DFT results

formula; system; theory; remark; result
clean Ru(0001); "bis(2,4-dimethylpentadienyl)ruthenium adsorbed on a full inhibitor layer of acetylacetone (enol) (bound by Hacac → C5H7O2* + ½ H2; 2.5 per nm²), cell footprint 1.57 nm²"; transition-state theory on optB88-vdW//r2SCAN+rVV10; "not checked against measurements; with estimated vibrations"; "Arrhenius parameter Ea of molecular desorption at 250 °C 0.89 eV; log10[k_des,mol (s⁻¹)] at 150 °C 8.3; log10[k_des,mol (s⁻¹)] at 250 °C 10.3; log10[k_des,mol (s⁻¹)] at 350 °C 11.7"
clean Cu(111); "HfCl4 adsorbed on a full inhibitor layer of HCOOH (bound by HCOOH → CHO2* + ½ H2; 6.7 per nm²), cell footprint 1.48 nm²"; transition-state theory on rev-vdW-DF2//r2SCAN+rVV10; "not checked against measurements; the inhibitors move aside, over an unknown barrier; with estimated vibrations"; "Arrhenius parameter Ea of molecular desorption at 250 °C 1.40 eV; log10[k_des,mol (s⁻¹)] at 150 °C 0.2; log10[k_des,mol (s⁻¹)] at 250 °C 3.4; log10[k_des,mol (s⁻¹)] at 350 °C 5.5"
methyl-terminated amorphous SiO2 with residual OH (2.8 Si-CH3 and 1.4 OH per nm²), a model of SiOCH; MoCl5 adsorbed, cell footprint 1.45 nm²; transition-state theory on optB88-vdW//r2SCAN+rVV10; "not checked against measurements; one patch of a glass that a learned potential made; the slab may have a lower form"; "Arrhenius parameter Ea of molecular desorption at 250 °C 0.75 eV; log10[k_des,mol (s⁻¹)] at 150 °C 8.6; log10[k_des,mol (s⁻¹)] at 250 °C 10.3; log10[k_des,mol (s⁻¹)] at 350 °C 11.4; log10[k_des,mol (s⁻¹)] at 450 °C 12.2"
clean W(110); "MoCl5 adsorbed on a full inhibitor layer of thiophene (bound by thiophene → C4H4S*; 2.7 per nm²), cell footprint 1.48 nm²"; transition-state theory on optB88-vdW//r2SCAN+rVV10; "not checked against measurements; the adsorbed precursor is ionized, so this holds only at about one per cell; with estimated vibrations"; "Arrhenius parameter Ea of molecular desorption at 400 °C 1.58 eV; log10[k_des,mol (s⁻¹)] at 250 °C 1.6; log10[k_des,mol (s⁻¹)] at 400 °C 5.0; log10[k_des,mol (s⁻¹)] at 550 °C 7.2"